crystal	symmetry	case	functional	remark	effective diffusion activation energy, interstitial Si, c direction, 300 °C, including formation and migration contributions [eV]
iridium monosilicide (IrSi)	Pnma	Ir excess of 0.2 at.%	r2SCAN + dilute-defect thermodynamics	this method missed its lab check on diffusion in compounds; the perfect crystal would probably distort at 0 K; the crystal distorts easily, so it may depend on the cell; may not be converged with the cell's size	4.61